NiTeSe (No. 31) was studied in r2SCAN, where its net magnetic moment μ equals 0.00 μ_B/atom. Na₂AgCaF₆ (No. 1) was studied in r2SCAN, where its net magnetic moment μ equals 0.10 μ_B/atom. Within r2SCAN+rVV10, C₁₈H₁₂AuS₁₂ (No. 2) is found to have a net magnetic moment μ of 0.01 μ_B/atom. Within r2SCAN+U+rVV10, C₂H₁₄Mn₂N₂O₁₀P₂ (No. 1) is found to have a net magnetic moment μ of 0.00 μ_B/atom. Within r2SCAN, K2Ir3O9 (I23) is found to have a net magnetic moment μ of 0.00 μ_B/atom. BaNiNpO₆ (No. 5) was studied in r2SCAN+U, where its net magnetic moment μ equals 0.00 μ_B/atom. Within r2SCAN, CrAu₃ (No. 59) is found to have a net magnetic moment μ of 0.00 μ_B/atom. Within r2SCAN, BaAgF₄ (No. 63) is found to have a net magnetic moment μ of 0.00 μ_B/atom. Within r2SCAN+U, Pb2Mo(PO4)(P2O7) (P21/c) is found to have a net magnetic moment μ of 0.00 μ_B/atom. Within r2SCAN, Y₂ScAgC (No. 123) is found to have a net magnetic moment μ of 0.14 μ_B/atom. Within r2SCAN+U+rVV10, CsRbCo2Cl8 (P-1) is found to have a net magnetic moment μ of 0.00 μ_B/atom. Within r2SCAN, Y₁₆Ru₅In₁₄ (No. 10) is found to have a net magnetic moment μ of 0.00 μ_B/atom. Within r2SCAN, Ni₂PdPt (No. 47) is found to have a net magnetic moment μ of 0.62 μ_B/atom. Cs₄NaCe₃Se₈ (No. 166) was studied in r2SCAN+rVV10, where its net magnetic moment μ equals 0.06 μ_B/atom. Within r2SCAN+U, Sr3LaCo4O12 (Pm) is found to have a net magnetic moment μ of 0.00 μ_B/atom. Within r2SCAN, Ba2Fe2P2N (C2/m) is found to have a net magnetic moment μ of 0.00 μ_B/atom. RbAgPu₂Se₄ (No. 63) was studied in r2SCAN+rVV10, where its net magnetic moment μ equals 1.25 μ_B/atom. Within r2SCAN, Ca₈In₂Bi (No. 71) is found to have a net magnetic moment μ of 0.14 μ_B/atom. Within r2SCAN, La2CuIn (Fm-3m) is found to have a net magnetic moment μ of 0.06 μ_B/atom. Within r2SCAN+U, Be₂FeF₆ (No. 15) is found to have a net magnetic moment μ of 0.44 μ_B/atom. Within r2SCAN, LaYCo₂Ge₄ (No. 38) is found to have a net magnetic moment μ of 0.00 μ_B/atom. Within r2SCAN, TiNiRhGe (No. 119) is found to have a net magnetic moment μ of 0.25 μ_B/atom. Within r2SCAN, Rb₂Tl₂RhO₆ (No. 12) is found to have a net magnetic moment μ of 0.09 μ_B/atom. Tl₂UGeTe₄ (No. 10) was studied in r2SCAN+rVV10, where its net magnetic moment μ equals 0.00 μ_B/atom. K2GaPuBr6 (P21/c) was studied in r2SCAN+U, where its net magnetic moment μ equals 0.50 μ_B/atom. Ba₂NiRuO₆ (No. 194) was studied in r2SCAN+U, where its net magnetic moment μ equals 0.00 μ_B/atom. Within r2SCAN, Na3ZnF6 (P21/c) is found to have a net magnetic moment μ of 0.10 μ_B/atom. Within r2SCAN, Li₄PaO₅ (No. 87) is found to have a net magnetic moment μ of 0.10 μ_B/atom. Zr₅Sb₃ (No. 193) was studied in r2SCAN, where its net magnetic moment μ equals 0.17 μ_B/atom. CsCeCoS₃ (No. 63) was studied in r2SCAN+rVV10, where its net magnetic moment μ equals 0.33 μ_B/atom. In experiments on ZnNiMnO4 (spinel, Fd-3m), the saturation moment per atom is 0.124 μB (4.2 K). Within r2SCAN+U, ZnNiMnO₄ (No. 91) is found to have a net magnetic moment μ of 0.14 μ_B/atom. Within r2SCAN, MnIrSi (Pnma) is found to have a net magnetic moment μ of 0.00 μ_B/atom.